Computed values

crystal  system  method  remark  equilibrium charge state over the entire bandgap of amorphous InGaZn$_4$O$_7$ [e]
a regular Zn atom (as a self-trapping site) near the interface of amorphous HfO2 on amorphous InGaZn4O7  4.4 Å into the amorphous InGaZn4O7 from interface 2, at a site bonded to 4 O  TASK  one site in one model; shallow levels aren't counted  0.00
tungsten substituting for zinc near the interface of amorphous Al$_2$O$_3$ on amorphous InGaZn$_4$O$_7$  2.7 Å into the amorphous InGaZn4O7 from interface 1  DFT (r2SCAN)  one site in one model; shallow levels aren't counted  4